Calculated properties

1. ScYAl2O6 [P-3m1]: DFT-r2SCAN formation energy -3.58 eV/atom